Formula & Symmetry & Case & Method & Remark & Result & experiment \\
\hline
RbTl3I4 & Cmmm & neutral Tl-on-Rb antisite, 32-atom cell & DSH & - & theoretical largest spacing between adjacent energy levels near the Fermi level 3.321 eV; theoretical energy separation between the highest filled and lowest empty states 3.321 eV & - \\
hafnium triselenide & P21/m, monoclinic & - & HSE06 & - & theoretical largest spacing between adjacent energy levels near the Fermi level 0.989 eV; theoretical energy separation between the highest filled and lowest empty states 0.989 eV & optical gap = 1.02 eV (ZrSe3 type, diffuse reflectance spectroscopy) \\
BaSrIn4O8 & Pm & - & LDA & doubtful: it includes the strain energy of another functional's geometry & mixing energy relative to BaIn2O4 and SrIn2O4 in the P21/m structure 6.280 meV/atom & - \\
Sr2AgBi (110) & Fm-3m, cubic & 5.6 Å film & HSE06 & - & CBM depth below vacuum 2.7 eV & - \\
RhCo4Al5 & P4/mmm, tetragonal & Ir on the Rh site, 1 in 4 & r2SCAN & doubtful & density of states within about 0.4 eV of the Fermi energy 0.267 states/eV per atom; DOS spin polarization near EF 29.05 %; net μ_spin per cell 1.874 Bohr magnetons; maximum local spin moment 0.861 Bohr magnetons & - \\
W2Pt4Ni3 & - & (100)-oriented film, about 8 Å thick (on the ordered crystal's own axes), with Pd for the outermost Ni & HSE03 & - & theoretical energy gap 0.0 eV & - \\
CaCu4In & F-43m, cubic & neutral Cu vacancy, 24-atom cell, from the pure elements & PET-OMat-S (machine-learned potential) & - & defect formation energy 0.9 eV & - \\
MgSn2ZnO4 & Pm, monoclinic & neutral O vacancy (site 1 of 4), 32-atom cell & HSE06+D3(BJ) & - & theoretical largest spacing between adjacent energy levels near the Fermi level 1.439 eV; theoretical energy separation between the highest filled and lowest empty states 1.439 eV & - \\
CoPO4 & Pnma & - & LAK & not the ground state & theoretical largest spacing between adjacent energy levels near the Fermi level 0.954 eV; theoretical energy separation between the highest filled and lowest empty states 0.954 eV & - \\
BaPdInGa (11-20) & R3m, rhombohedral & 8.9 Å film & HSE06 & doubtful & density of states within about 0.2 eV of the Fermi energy 0.427 states/eV per atom & - \\
TaNb4Mn5 & P4/mmm, tetragonal & - & PET-OMat-S (machine-learned potential) & without LO-TO splitting & highest-frequency Γ mode without LO–TO splitting 296 cm-1 & - \\
PbFAt & P4/nmm & - & rSCAN & doubtful: it includes the strain energy of another functional's geometry & E_f -1.8 eV per atom & - \\
L10 AuCu & - & - & optB88-vdW & - & density of states within about 0.4 eV of the Fermi energy 0.277 states/eV per atom & - \\
HfPtAl (10-10) & P-62m, hexagonal & 6.1 Å film & vdW-DF2 & doubtful: it includes the strain energy of another functional's geometry & surface energy per unit area 1.6 J/m^2 & - \\
Ag5Cu3 & P-4m2 & - & r2SCAN & - & density of states within about 0.4 eV of the Fermi energy 0.278 states/eV per atom & - \\
GdLa2O3 (10-10) & P-3m1, trigonal & 6.1 Å film & PBEsol & - & surface energy per unit area 1.4 J/m^2 & - \\